{"formula": "RbIn2As2", "sg": "P63/mmc", "case": "(10-12) surface", "xc": "r2SCAN+rVV10", "surface formation energy [J/m²]": 0.49}
{"formula": "Ti3Cu4Ga4", "sg": "Immm", "xc": "DFT-r2SCAN", "D_calc [g cm⁻³]": 7.06, "energy above the convex hull of competing phases [meV atom⁻¹]": 65, "cohesive energy E_c [eV/atom]": 4.01, "DOS(E_F) [per eV per atom]": 0.35}
{"formula": "Hf2ZnN", "sg": "Cmcm", "xc": "the bands' velocities (r2SCAN, with PBEsol's spin-orbit correction)", "r2SCAN plasma frequency [eV]": 3.37}
{"formula": "Cu2MgSiSe2S2", "sg": "C2", "xc": "HSE06+D3", "calculated bandgap [eV]": 2.68}
{"formula": "SrY2O4", "sg": "Pnma", "xc": "r2SCAN with independent particles and HSE06's gap, where absorption reaches 1 per μm", "remark": "0.66 eV above the gap", "photon energy at which the absorption coefficient reaches 1 μm⁻¹ [eV]": 5.96}
{"formula": "ZnGa4As4S", "sg": "R3m", "xc": "DFT-r2SCAN", "E_f [eV/atom]": -0.54}
{"formula": "MgCd2ZnTe4", "sg": "I-42m", "xc": "DFT-r2SCAN", "net magnetization [μ_B/atom]": 0.00}
{"formula": "ordered ZnSe0.2S0.8", "sg": "I-4", "xc": "G0W0 with spin-orbit coupling", "calculated bandgap [eV]": 3.47}